Simulation summary

Compound & System & Method & Remark & Result \\
\hline
AlBr2I adsorbed on Al/Sc-terminated Al3Sc(111) & - & detailed balance with unit sticking on rev-vdW-DF2 & this method missed its lab check on binding energies; some starts fell apart, so it may be short-lived & log10 of the desorption rate constant in s⁻¹ (200 °C) -6.3; log10 of the desorption rate constant in s⁻¹ (300 °C) -2.3; log10 of the desorption rate constant in s⁻¹ (400 °C) 0.5 \\
gas-phase reaction RhF → Rh + F & - & ωB97M-V//PBE0-D3(BJ) in PySCF & not checked against measurements; spin-orbit coupling is treated only roughly; spin-contaminated; a ground state's spin is unsure; the program warned about an electronic state & bond dissociation enthalpy at 298 K 421.0 kJ/mol \\
the aqueous reaction HF + H8O6Si4 (SMILES O[Si]1(O)O[SiH2]O[SiH2]O[SiH2]O1) → SiF(OH)2(OSiH2OSiH2OSiH2OH) & undissociated molecules at 1 mol/L in pure water, no explicit solvent & PBE0-D3(BJ)/SMD//B3LYP-D4 & checked against only a few measurements; the continuum hydrates HF too weakly & Gibbs energy of reaction at 25 °C -5.5 kJ/mol \\
a-InGaZnO$_{4}$ & O atom (bonded to 1 In and 2 Ga at 1.84 to 2.16 Å), defect-free, quenched sample 6 & DFT-r2SCAN & such values missed their lab check; a learned potential made the glass & quadrupole coupling C_Q of ¹⁷O 3.89 MHz; field-gradient asymmetry η 0.70 \\